HSE06 hybrid DFT run on Ge4SiC (P3m1), at 5 GPa finished: calculated bandgap = 0.0 eV
SCAN+rVV10 run on CaF2 (Fm-3m), +3% biaxial strain in the (110) plane, other dimensions held finished: calculated bandgap = 7.5 eV; vs observed: unstrained CaF2 (Fm-3m): band gap = 12.0 eV (298 K)
GLLB-SC run on β-GaSe (P6_3/mmc), [11-20] axis strained uniaxially by -1% finished: calculated bandgap = 2.0 eV; vs observed: unstrained GaSe (hexagonal, P63/mmc): band gap = 2.09 eV
DFT-LDA run on copper iron antimonide (CuFeSb) (P4/nmm) finished: calculated bandgap = 0.0 eV